Calculated properties

orthorhombic Al3GaC2O2 (Fmm2)
functional: RPA@r²SCAN
energy of mixing from Al2CO and Ga2CO in the P-4m2 structure: -10.52 meV/atom

orthorhombic AlGa3C2O2 (Fmm2)
functional: SCAN+rVV10
energy of mixing from Al2CO and Ga2CO in the P-4m2 structure: -12.31 meV/atom

orthorhombic AlGaCO (Pmm2)
functional: SCAN+rVV10
energy of mixing from Al2CO and Ga2CO in the P-4m2 structure: -12.78 meV/atom